Calculated properties

Q: What does r2SCAN ΔSCF give for an In atom (neighbours O at 2.01, 2.02, 2.09 and 2.16 Å; nearest metal Zn at 2.98 Å; 2.45 Å from the defect) at an O vacancy (charge +2; the missing O was bonded to 2 In and 2 Zn; nearest metals In at 2.4 Å, In at 2.5 Å, Zn at 2.5 Å, Zn at 2.9 Å and Zn at 2.9 Å) in amorphous In-Zn-O with In:Zn = 1:3 (remark: not checked against measurements; a learned potential made the glass; without the cell's charged background, about 0.2 eV higher per unit of positive charge)?
A: The In 3d BE shift vs. mean In BE of the defect-free film is 0.13 eV.

Task: estimate the B3LYP-D4/C-PCM result for the third intermediate in the aqueous cleavage of the Si-N bond of Si(NH2)(OH)2-NHSiH3 (a cluster model of silicon nitride) by HF with H3PO4 (3 further explicit waters, etchant at 1 mol/L, its parts already together, associative path; at this point: adduct).
Answer: Si(central)–N(leaving) bond length 1.978 angstrom, Si–F distance to the incoming group 1.701 angstrom and bond angle between the newly attached and departing groups 87 degrees

Task: estimate the optB88-vdW on rev-vdW-DF2 geometries result for an ordered monolayer of the carboxylic acid C7HF5O2 (R-COOH → RCOO* + ½ H2, R = pentafluorophenyl) on unmodified cobalt (0001) (2.72 molecules/nm², 1 per cell) (remark: not checked against measurements).
Answer: energy of reaction per attached molecule starting from the unfunctionalised substrate and the gas (negative if downhill) -1.48 eV

Task: estimate the HSE06 result for a complex of Sr on the Zr site and Ti on the Zr site (Sr_Zr–Ti_Zr) in baddeleyite (zirconia) (minimum-energy configuration at every charge state) (remark: the pair may not be bound; the supercell may bias an open shell's anisotropy; not checked against measurements).
Answer: sensitivity of the defect formation energy to biaxial tensile strain in the (001) plane, charge state -3, electron chemical potential at the VBM -305 meV/% and linear coefficient of E_f(ε) for uniaxial stress in the [100] direction, ε > 0 in tension, charge state -3, εF at the VBM -180 meV/%

Q: What does rev-vdW-DF2 give for the reaction Ru(acac)2(CO)2* → Ru(CH3C(O)CHC(CH2)O)(acac)(CO)2* + H* on Ru(10-15) precovered with 5.9 O per nm² (1.69 nm² cell, acac: acetylacetonate) (remark: this method missed its lab check on clean surfaces' barriers; the layer rearranges into a higher form than its reference, and a lower one may exist; the search may have missed a lower arrangement of the layer; it binds differently on the clean surface)?
A: The transition-state energy relative to that on the clean surface, both referenced to the gas phase is 2.15 eV.

Task: estimate the r2SCAN+rVV10 result for HfS2 (hafnium disulfide) (No. 164) (1T polytype, shearing of (0001) planes in the [-1100] direction, other stresses allowed to relax) (remark: the indices depend on the axes' setting, which may be turned 180° about c from the usual one).
Answer: true stress in shear at 17.5% strain 0.80 GPa

Q: What does r2SCAN on r2SCAN+rVV10 geometries give for a surface Ti atom (bonded to 6 Si, and to O of the adsorbate; 0.1 Å below the adsorbate-free surface's top heavy atom) beside reacted Mo(CO)6 (split into C6MoO5 (on Si and Ti) and O (on Si and Ti)) on bare C54-TiSi2(001) (coverage 0.64 per nm²) (remark: the thin slab distorts; the surface is metastable, as it has a lower form; other products may be lower)?
A: The atoms-in-molecules (AIM) charge on Ti in the ground state is 1.28 e and the Bader atomic charge q(Ti) in the core-hole final state, hole charge counted is 0.87 e.

Q: What does PBE0-D3(BJ)//ωB97X-D3(BJ) give for the reactant complex of the gas-phase protolysis MoO2(acac)2 + HCOOH → MoO2(HCOO)(acac) + Hacac (singlet; Hacac: acetylacetone (enol), acac: acetylacetonate) (remark: not checked against measurements)?
A: The ΔH(298 K) relative to separated reactants is -49.2 kJ/mol.

Task: estimate the binary-encounter-Bethe (BEB) theory on G0W0 levels//ωB97X-D3(BJ) result for gaseous HfCl(NH2)3 (name: triamidochlorohafnium) (remark: not checked against measurements).
Answer: Maxwellian electron-impact ionization rate coefficient at Te = 2 eV 5.2e-16 m³/s, Maxwellian electron-impact ionization rate coefficient at Te = 3 eV 4.1e-15 m³/s, Maxwellian electron-impact ionization rate coefficient at Te = 5 eV 2.6e-14 m³/s and Maxwellian electron-impact ionization rate coefficient at Te = 10 eV 1.2e-13 m³/s

Q: What does PBEsol on HSE06 geometries give for Ru on the Al site (Ru_Al) in wurtzite aluminum nitride (charge -1, spin 1, about C3v symmetry, nucleus: Al with 4 N at 1.86 to 1.93 Å, 3.21 Å from the atom with the most spin, mean of 3 alike) (remark: the ground state is unsure)?
A: The e²qQ/h of ²⁷Al is 4.54 MHz and the Voronoi spin population of the atom is 0.004 electrons.

Task: estimate the PBEsol on HSE06 geometries result for an O vacancy with added 2 F (charge +2; 1.5 Å into the amorphous HfO2 from the interface; nearest its centre are F at 0.9 Å, F at 1.8 Å and Hf at 1.9 Å) in a stack of HfO2 on InGa3Zn2O8 (both amorphous) (remark: atoms' shifts narrowly missed their lab check; one small model of the interface; includes a wider rearrangement of the stack).
Answer: change in initial-state Hf 4f binding energy caused by the defect at one atom 3.8 Å from its centre 0.30 eV, change in initial-state O 1s binding energy caused by the defect at one atom 3.9 Å from its centre 0.34 eV, change in initial-state O 1s binding energy caused by the defect at one atom 4.3 Å from its centre 0.15 eV, change in initial-state O 1s binding energy caused by the defect at one atom 4.5 Å from its centre 0.06 eV, change in initial-state Zn 2p binding energy caused by the defect at one atom 4.8 Å from its centre 0.05 eV and change in initial-state Zn 2p binding energy caused by the defect at one atom 4.9 Å from its centre 0.23 eV

Task: estimate the rev-vdW-DF2 result for F/NiAl(110) (Al–Ni-terminated surface) (4 F adatoms per cell (5.7 nm⁻²), the most weakly bound one in its preferred site while the rest remain adsorbed).
Answer: imaginary vibrational frequency of F in the fixed host (lowest of three modes) 65 cm⁻¹, ν_mid(F) (middle of 3 modes, fixed host) 24 1/cm and vibrational wavenumber of F in the frozen host (highest of its three modes) 550 1/cm